When Rb3In2I5 (space group C2/m) is calculated with r²SCAN+rVV10, the mean atomic volume is 46 Å3/atom. When Sc2CSe (space group R-3m) is calculated with r2SCAN meta-GGA, the mean atomic volume is 16 Å3/atom. When HfNbN (space group P3m1) is calculated with r2SCAN meta-GGA, the mean atomic volume is 14 Å3/atom. When C18H14ClN3O3 (space group P-1) is calculated with r²SCAN+rVV10, the mean atomic volume is 10 Å3/atom. When EuDyAgS3 (space group C2/m) is calculated with r2SCAN meta-GGA, the mean atomic volume is 23 Å3/atom. We ran r2SCAN meta-GGA on ZrCo4Au (space group F-43m) and found that its mean atomic volume is 13 Å3/atom. When Sc2GeTe (space group R-3m) is calculated with r2SCAN meta-GGA, the mean atomic volume is 23 Å3/atom. We ran r2SCAN meta-GGA on Li2CuSn2 (space group I41/amd) and found that its mean atomic volume is 19 Å3/atom. When Ag6InAl2 (space group C2/c) is calculated with r2SCAN meta-GGA, the mean atomic volume is 17 Å3/atom. We ran r2SCAN meta-GGA on Ba2RhPtIn6 (space group Immm) and found that its mean atomic volume is 28 Å3/atom. When La2IrSn2 (space group C2/m) is calculated with r2SCAN meta-GGA, the mean atomic volume is 27 Å3/atom. When BaAu11Zn (space group C2/m) is calculated with r2SCAN meta-GGA, the mean atomic volume is 19 Å3/atom. We ran r2SCAN meta-GGA on Na5ErMo4O16 (space group I41/a) and found that its mean atomic volume is 14 Å3/atom. We ran r2SCAN meta-GGA on Sc10Sn3Sb3 (space group P-62m) and found that its mean atomic volume is 23 Å3/atom. When Sc2IrGe2 (space group C2/m) is calculated with r2SCAN meta-GGA, the mean atomic volume is 18 Å3/atom. When Y8FeAg2 (space group C2/m) is calculated with r2SCAN meta-GGA, the mean atomic volume is 28 Å3/atom.